Simulation summary

indium gallium oxide (amorphous, 3 In per 1 Ga), In atom (neighbours O at 2.06, 2.10, 2.18 and 2.29 Å; H at 1.74 Å; nearest metal In at 3.20 Å; 1.74 Å from the defect) at an O vacancy holding one H (charge -1; as H on metal; the missing O was bonded to 4 In; nearest metals In at 1.7 Å, In at 2.3 Å, In at 2.4 Å, In at 2.7 Å and In at 3.2 Å) by r²SCAN (remark: such values missed their lab check, which had only other elements; a learned potential made the glass; it may ionize in a larger cell; metals trap two of the electrons, and in HSE06 such forms are almost never as stable as charge +1; the sign means little, as η is near 1) => C_Q (e²qQ/h) of ¹¹⁵In -415 MHz, quadrupolar asymmetry parameter ηQ 0.90
zinc-blende InP (space group F-43m), interstitial Pd, in the lowest form on its migration path by HSE06 (remark: the same calculation in r2SCAN missed its lab check) => triply degenerate eigenvalue of the elastic dipole tensor (q = 0, > 0 for dilatation of the crystal) 3.9 eV
amorphous In-Ga oxide (In:Ga = 2:1), O atom (bonded to 3 In and 1 Ga; 3.74 Å from the defect) at an O vacancy holding one H (charge -1; as H on metal; the missing O was bonded to 2 In and 1 Ga; nearest metals Ga at 1.5 Å, In at 2.0 Å, In at 2.6 Å, In at 3.2 Å and Ga at 3.2 Å) by r²SCAN (remark: such values missed their lab check; a learned potential made the glass; it may ionize in a larger cell; metals trap two of the electrons, and in HSE06 such forms are almost never as stable as charge +1; the sign means little, as η is near 1) => C_Q (e²qQ/h) of ¹⁷O 2.37 MHz, quadrupolar asymmetry parameter ηQ 0.92
Au at the Σ3 (112)[1-10] symmetric tilt grain boundary in bcc Mo, substituting on the most open Mo site, one solute atom per 0.73 nm² by r²SCAN (remark: this method missed its lab check) => E_seg relative to a substitutional site in bulk Mo (negative if bound) -0.47 eV